Computed values

Formula	Space group	Theory	Formation energy from the elements [eV atom⁻¹]
Na3Mg2NbO6	P6_322, no. 182	r²SCAN	-2.60